First-principles data

| Compound | Space group | Case | Theory | Remark | Result |
|---|---|---|---|---|---|
| amorphous In-Zn oxide (In:Zn = 5:1) | - | In atom (with a share of the trapped electrons; neighbours O at 2.10, 2.17 and 2.21 Å; nearest metal In at 2.82 Å; 3.06 Å from the defect) at interstitial H (charge -1; as a hydroxyl; nearest metals In at 2.6 Å, In at 2.8 Å, In at 2.8 Å, In at 2.8 Å and In at 2.8 Å) | HSE06 ΔSCF on r²SCAN geometries | not checked against measurements; a learned potential made the glass; it may ionize in a larger cell; metals trap two of the electrons, and in HSE06 such forms are almost never as stable as charge +1; includes a lasting rearrangement of the glass; without the cell's charged background, about 0.2 eV higher per unit of positive charge | ΔEB(In 3d) with respect to the pristine-film In average -0.34 eV |
| amorphous InGaZnO4 of low density (5.24 g/cm³) | - | In atom (with a share of the trapped electrons; neighbours O at 2.06, 2.14 and 2.17 Å; nearest metal In at 2.84 Å; 1.57 Å from the defect) at an O vacancy with one H 4.2 Å away (charge -1; as H on metal; the missing O was bonded to 2 In and 1 Zn; the metals nearest to the vacant site are In at 1.6 Å, In at 1.8 Å, Zn at 2.2 Å, Zn at 2.6 Å and In at 3.4 Å) | r²SCAN ΔSCF | not checked against measurements; a learned potential made the glass; metals trap two of the electrons, and in HSE06 such forms are almost never as stable as charge +1; without the cell's charged background, about 0.2 eV higher per unit of positive charge | ΔEB(In 3d) with respect to the pristine-film In average -0.46 eV |
| zinc-blende InP | F-43m | Be on In's site next to O on P's site, charge 0, atom: In with 1 O at 2.18 Å and 3 P at 2.56 to 2.58 Å, 2.2 Å from the defect | PBEsol ΔSCF on r²SCAN geometries | such values missed their lab check, which had only other elements; one k-point can split like atoms by about 0.3 eV | In 3d core-level shift relative to the perfect crystal 0.20 eV |
| a-HfO2 on a-In2O3 | - | In atom (bonded to 6 O at 2.11 to 2.32 Å; 4.3 Å from the defect's centre; 2.1 Å into the amorphous In2O3 from the interface) at an In vacancy with added 3 H (charge +6; 3.0 Å into the amorphous In2O3 from the interface) in a stack | r²SCAN ΔSCF on HSE06 geometries | atoms' shifts narrowly missed their lab check; one small model of the interface; includes a wider rearrangement of the stack; an unsure alignment | In 3d core-level shift relative to the same atom in the defect-free structure 1.04 eV |
| amorphous multicomponent oxide with In, Ga and Zn cations in a mole ratio of 10:1:1 | - | In atom (with a share of the trapped electrons; neighbours O at 2.25, 2.26, 2.26 and 2.36 Å; nearest metal Zn at 3.04 Å; 1.9 Å from the defect) at an O vacancy with one H 2.6 Å away (charge -1; as H on metal; the missing O was bonded to 3 In; the metals nearest to the vacant site are In at 1.9 Å, In at 2.2 Å, In at 2.3 Å, In at 2.9 Å and Zn at 3.2 Å) | LAK ΔSCF on r²SCAN geometries | not checked against measurements; a learned potential made the glass; it may ionize in a larger cell; metals trap two of the electrons, and in HSE06 such forms are almost never as stable as charge +1; without the cell's charged background, about 0.2 eV higher per unit of positive charge | ΔEB(In 3d) with respect to the pristine-film In average -0.11 eV |
| a-In-Ga-O (cation ratio In:Ga = 2:1) | - | In atom (with a share of the trapped electrons; neighbours O at 2.07, 2.17, 2.21 and 2.59 Å; nearest metal In at 2.76 Å; 4.67 Å from the defect) at interstitial H (charge -1; as a hydroxyl; nearest metals Ga at 2.5 Å, In at 2.5 Å, In at 2.9 Å, In at 2.9 Å and Ga at 2.9 Å) | LAK ΔSCF on r²SCAN geometries | not checked against measurements; a learned potential made the glass; metals trap two of the electrons, and in HSE06 such forms are almost never as stable as charge +1; includes a lasting rearrangement of the glass; without the cell's charged background, about 0.2 eV higher per unit of positive charge | ΔEB(In 3d) with respect to the pristine-film In average -0.40 eV |
| amorphous multicomponent oxide with In, Ga and Zn cations in a mole ratio of 3:1:1 | - | In atom (with a share of the trapped electrons; neighbours O at 2.12, 2.16, 2.31 and 2.39 Å; nearest metal Zn at 3.13 Å; 1.86 Å from the defect) at an O vacancy (charge 0; the missing O was bonded to 4 In; nearest metals In at 1.9 Å, In at 2.3 Å, In at 2.6 Å, In at 2.6 Å and In at 2.8 Å) | LAK ΔSCF on r²SCAN geometries | not checked against measurements; a learned potential made the glass; it may ionize in a larger cell | ΔEB(In 3d) with respect to the pristine-film In average -0.60 eV |
| amorphous In-Ga-Zn oxide (In:Ga:Zn = 2:3:1) | - | In atom (neighbours O at 2.08, 2.11, 2.13, 2.13, 2.38 and 2.41 Å; nearest metal Ga at 3.05 Å), defect-free, quenched sample 5 | LAK ΔSCF on r²SCAN geometries | not checked against measurements; a learned potential made the glass | ΔEB(In 3d) with respect to the pristine-film In average 0.03 eV |
| a-In-Zn-O (cation ratio In:Zn = 2:1) | - | In atom (with a share of the trapped electrons; neighbours O at 2.11, 2.17 and 2.18 Å; nearest metal In at 2.99 Å; 1.66 Å from the defect) at an O vacancy (charge 0; the missing O was bonded to 4 In; nearest metals In at 1.7 Å, In at 2.4 Å, In at 2.5 Å, In at 2.8 Å and Zn at 3.7 Å) | HSE06 ΔSCF on r²SCAN geometries | not checked against measurements; a learned potential made the glass; includes a lasting rearrangement of the glass | ΔEB(In 3d) with respect to the pristine-film In average -0.27 eV |